Simulation summary

Within harmonic transition-state theory on RPBE//rev-vdW-DF2, the conversion of adsorbed RuO3(OH) and adsorbed hydrogen into adsorbed RuO3 and adsorbed H2O on Ru(10-11) (remark: a bond is so stretched that an adsorbate may be little more than its pieces; the saddle is only one stage's, and another may be higher; the barrier may be far too high, as the path may not begin at the reactant's lowest pose; the path may not begin at the reactant's pose; DFT didn't follow the whole path) is found to have a log10 of the forward rate constant in s⁻¹ (200 °C, per site at unit coverages) of 1.0, a log10 of the forward rate constant in s⁻¹ (300 °C, per site at unit coverages) of 3.1 and a log10 of the forward rate constant in s⁻¹ (400 °C, per site at unit coverages) of 4.6. Within harmonic transition-state theory on r2SCAN+rVV10//rev-vdW-DF2, CHCO(a) → CH(a) + CO(a) on the iridium (111) surface (remark: the same calculation in rev-vdW-DF2 missed its lab check on barriers) is found to have a log10 of the forward rate constant in s⁻¹ (200 °C) of 9.9, a log10 of the forward rate constant in s⁻¹ (300 °C) of 10.5, a log10 of the forward rate constant in s⁻¹ (400 °C) of 10.9 and a log10 of the backward rate constant in s⁻¹ (300 °C, per site at unit coverages) of -3.3. Within harmonic transition-state theory on rev-vdW-DF2, the reaction Mo((CH3)3CN)2(N(CH3)2)2* → Mo(CH3C(CH2)(CH3)N)((CH3)3CN)(N(CH3)2)2* + H* on Mo(110) precovered with 4.6 H per nm² (1.75 nm² cell) (remark: this method missed its lab check on clean surfaces' barriers; may be too fast, as any rise to the separated fragments isn't counted) is found to have a log10 of the forward rate constant in s⁻¹ (200 °C) of 5.8, a log10 of the forward rate constant in s⁻¹ (300 °C) of 7.0, a log10 of the forward rate constant in s⁻¹ (400 °C) of 7.9 and a log10 of the reaction probability per collision from the gas (300 °C, if the layer doesn't block it) of 0.0. Within harmonic transition-state theory on RPBE//rev-vdW-DF2, loss of one H from SiH3OC(CH3)(CHC(CH3)(O))* to form SiH2OC(CH3)(CHC(CH3)(O))* and H* on rhodium (211) (remark: a lower, chelated state may have been missed; it probably has a faster way to split; the saddle is mainly another motion than the bond's breaking) is found to have a log10 of the forward rate constant in s⁻¹ (200 °C) of 11.2, a log10 of the forward rate constant in s⁻¹ (300 °C) of 11.5 and a log10 of the forward rate constant in s⁻¹ (400 °C) of 11.7.